Compound; System; Method; Remark; Shift of the onset of the O K-edge absorption (relative to the same atom without the defect) [eV]; Shift of the centroid of the O K-edge absorption (relative to the same atom without the defect) [eV]
amorphous Ga-Zn oxide (Ga:Zn = 1:1); "O atom (neighbours Ga at 1.83 Å (which has 4 O), Zn at 1.94 Å (4 O), Zn at 2.02 Å (4 O); 3.4 Å from the defect) at an O vacancy (charge 0; the missing O was bonded to 1 Ga and 3 Zn; nearest metals Ga at 1.6 Å, Zn at 1.8 Å, Zn at 2.5 Å, Zn at 2.7 Å and Ga at 3.6 Å)"; LAK with a full core hole on r2SCAN geometries; "such values missed their lab check; a learned potential made the glass"; -0.22; 0.35
amorphous InGaZnO4 of low density (5.24 g/cm³); "O atom (neighbours Ga at 1.92 Å (which has 4 O), In at 2.16 Å (4 O), In at 2.37 Å (6 O), Zn at 2.37 Å (4 O); 2.19 Å from the defect) at an O vacancy (charge +2; the missing O was bonded to 1 In and 2 Ga; nearest metals Ga at 1.9 Å, Ga at 2.0 Å, In at 2.6 Å, In at 3.0 Å and Zn at 3.5 Å)"; LAK with a full core hole on r2SCAN geometries; "such values missed their lab check; a learned potential made the glass"; 0.45; -0.42
In-Ga-O in the amorphous phase (In:Ga at. ratio 2:1); "O atom (neighbours In at 2.08 Å (which has 5 O), In at 2.10 Å (6 O), In at 2.24 Å (6 O); 2.49 Å from the defect) at an O vacancy (charge 0; the missing O was bonded to 4 In; nearest metals In at 1.9 Å, In at 2.1 Å, In at 2.2 Å, In at 2.6 Å and In at 3.6 Å)"; LAK with a full core hole on r2SCAN geometries; "such values missed their lab check; a learned potential made the glass; it may ionize in a larger cell"; -0.02; 0.02
In-Ga-O in the amorphous phase (In:Ga at. ratio 1:2); "O atom (neighbours Ga at 1.80 Å (which has 4 O), Ga at 1.86 Å (5 O), In at 2.33 Å (6 O); 2.6 Å from the defect) at an O vacancy (charge 0; the missing O was bonded to 3 Ga; nearest metals Ga at 1.6 Å, Ga at 2.0 Å, Ga at 2.1 Å, In at 3.3 Å and Ga at 3.4 Å)"; r2SCAN with half a core hole; "such values missed their lab check; a learned potential made the glass; includes a lasting rearrangement of the glass"; -0.57; -0.44